## (001) InGaO3 surface [Pnma]
r²SCAN results
surface energy per unit area: 0.57 J/m2

## (211) Be4Ga3Ge2As3Te4 surface [P2221]
r2SCAN+rVV10 results
remark: may be polar
surface energy per unit area: 0.90 J/m2

## Ir2Ga [P2/m], (110) surface
r²SCAN results
surface energy per unit area: 1.93 J/m2

## LiNiAl2 [P4/mmm], (103) surface, no spin
r²SCAN results
surface energy per unit area: 1.27 J/m2

## (001) Ag2MgGeTe4 surface [I-42m]
r2SCAN+rVV10 results
remark: may be polar
surface energy per unit area: 0.80 J/m2

## (010) LiMgMnIn13GaAs16 surface [P1]
r2SCAN+rVV10 results
surface energy per unit area: 0.70 J/m2

## (211) ScPd surface [Pm-3m]
r²SCAN results
surface energy per unit area: 1.45 J/m2

## (110) FeCo2B3 surface [Pnma]
r²SCAN results
surface energy per unit area: 2.44 J/m2

## (010) Sc3Se4 surface [Cmmm]
r²SCAN results
surface energy per unit area: 0.53 J/m2

## (100) PbSm2ZrO7 surface [Imma]
r²SCAN results
surface energy per unit area: 1.15 J/m2

## (011) Cr3O5 surface [Cmcm]
r2SCAN+rVV10 results
surface energy per unit area: 1.48 J/m2

## (10-11) Y4CuAu3Si4 surface [P63/mmc]
r²SCAN results
surface energy per unit area: 1.26 J/m2

## SrGd11Cu3ThO24 [P1], (10-1) surface
r²SCAN results
remark: may be polar
surface energy per unit area: 1.10 J/m2

## (331) ordered BeTe0.5Se0.5 surface [Cmmm]
r2SCAN+rVV10 results
surface energy per unit area: 0.48 J/m2

## (310) Hf3N4 surface [Fd-3m]
r²SCAN results
surface energy per unit area: 2.02 J/m2

## (001) Mg2FeIr2 surface [I4/mmm]
r²SCAN results
surface energy per unit area: 0.56 J/m2

## (001) Ta8W7Au6 surface [I4/mmm]
r²SCAN results
surface energy per unit area: 1.70 J/m2

## (012) LiBaCuS2 surface [Fddd]
r²SCAN results
surface energy per unit area: 0.54 J/m2

## Li6TlSn8Br24 [C2], (110) surface
r²SCAN results
remark: perhaps lowered by a distortion
surface energy per unit area: 0.07 J/m2

## (101) Rb2MgSnO4 surface [I-4]
r²SCAN results
remark: perhaps lowered by a distortion
surface energy per unit area: 0.71 J/m2

## (100) Ba3GeO5 surface [P4/ncc]
r²SCAN results
surface energy per unit area: 0.73 J/m2

## (111) Li3GdN2 surface [Ia-3]
r2SCAN+rVV10 results
surface energy per unit area: 1.10 J/m2

## (120) orthorhombic CaTiO3 surface
r²SCAN results
surface energy per unit area: 1.26 J/m2

## (031) Hf3GeSi5 surface [F222]
r²SCAN results
surface energy per unit area: 1.73 J/m2